Ni3Sb [Pm-3m], (111) surface, 8.5 Å film; TM; density of states within about 0.2 eV of the Fermi level: 0.765 states/eV per atom
monoclinic Ge5Te6 [No. 12]; PBEsol; elastic Debye temperature: 191.1 K